compound; symmetry; system; functional; remark; relative resistivity change in a transverse magnetic field (orbital effect, averaged over three axes, B times mean free path of 100 T nm) [%]; relative resistivity change in a transverse magnetic field (orbital effect, averaged over three axes, B times mean free path of 1000 T nm) [%]; three-axis-averaged longitudinal orbital magnetoresistance at Bλ = 100 T·nm [%]; three-axis-averaged longitudinal orbital magnetoresistance at Bλ = 1000 T·nm [%]
cubic Y₆Pt₁₃Ga₄; Im3̄m, No. 229; r2SCAN structure; r²SCAN + Boltzmann transport with a constant mean free path; not checked against measurements; 3.1; 63; 1.4; 24